Calculated properties

HfZrS4 (hafnium zirconium sulfide), 2D form, in-plane ε_xx = ε_yy = +1.5% by HSE06 => computed band gap 2.12 eV